DFT results

| crystal | symmetry | system | functional | result |
|---|---|---|---|---|
| IrTiO4 | Cmmm, orthorhombic | neutral Ti antisite on the Ir site, supercell of 24 atoms | PBEsol+U | mean density of states in a window of roughly ±0.4 eV centred on EF 0.329 states/eV per atom |
| PtIr | - | thin film exposing the (010) face, approx. thickness 8 Å, Co instead of the outermost Ir | DFT (PBEsol) | electron work function 5.1 eV |
| InGa3N4 | P3m1 | O substituting for N (site 1 of 4), 6.25% O | DFT (PBEsol) | unit-cell edge length a 3.270 Å; cell parameter along the c axis 10.77 Å; average nearest-neighbor distance at the 4-coordinate dopant site 2.057 Å; volume change per atom 0.916 % |
| (001)-oriented cubic ScN surface | - | thickness t = 8.9 Å | PET-OMat-S (machine-learned potential) | surface energy per unit area 1.2 J m⁻² |